{"formula": "the gas-phase abstraction RuCl4 + SiH3 → RuCl3 + SiH3Cl", "xc": "PBE0-D3(BJ)//ωB97X-D3(BJ)", "remark": "the same calculation in ωB97M-V missed its lab check on activation energies; a ground state's spin is unsure", "enthalpy of activation at 298 K relative to the separated reactants on the quartet path [kJ mol⁻¹]": -207.3}